The initial uptake of RuO4 after the inhibitor acetylacetone (enol) (100 Pa; a layer with a one-molecule gap in each cell wherever it stays) on bare Ru(0001) surface relative to amorphous SiO$_{2}$ with 4.1 OH nm⁻² (P$_{prec}$ = 10 Pa) was studied in transition-state theory on optB88-vdW//r2SCAN+rVV10 (no better than guessing on published processes) (remark: r2SCAN+rVV10 missed its lab check on sticking probabilities; first steps on ideal surfaces, not a film's selectivity; one patch of a glass that a learned potential made; the limits are for a further step that takes 1 s or no time; the slab has a lower form; this approach missed its lab check on selectivity; uptake on Ru(0001) may be too high), where its lower limit of log10 of the uptake rate on Ru(0001) over that on SiO2 (150 °C) equals 10.1, its lower limit of log10 of the uptake rate on Ru(0001) over that on SiO2 (250 °C) equals 9.0, its lower limit of log10 of the uptake rate on Ru(0001) over that on SiO2 (350 °C) equals 8.2, its upper limit of log10 of the uptake rate on Ru(0001) over that on SiO2 (150 °C) equals 22.2, its upper limit of log10 of the uptake rate on Ru(0001) over that on SiO2 (250 °C) equals 21.1 and its upper limit of log10 of the uptake rate on Ru(0001) over that on SiO2 (350 °C) equals 20.3.